Computed values

| Crystal | Space group | Method | Mean hole mass [mₑ] |
|---|---|---|---|
| LaHgI$_{5}$ | Pm | r2SCAN+rVV10, averaged at 300 K | 0.82 |